hydroxylated (1̄11) surface of monoclinic ZrO₂ with 4.5 bridging OH groups per nm², surface O atom (bonded to 2 Zr, and to Si of the adsorbate; 0.3 Å below the adsorbate-free surface's top heavy atom) beside the adsorbed product of the step O-H* + SiMe3(NMe2) → O-SiMe3* + HNMe2, coverage 0.75 per nm² / r2SCAN+rVV10 (remark: the product may have lower forms) / shortest O–Zr bond length: 2.19 angstrom / distance from O to its farthest bonded Zr neighbor: 2.24 angstrom / d(O–Si_ads): 1.65 angstrom